Crystal; Space group; Theory; Surface energy γ [J/m²]
Ba2Sc3Rh9(001) surface; Immm; DFT-r2SCAN; 0.18
LaBO3(211) surface; Pnma; r2SCAN+rVV10; 1.06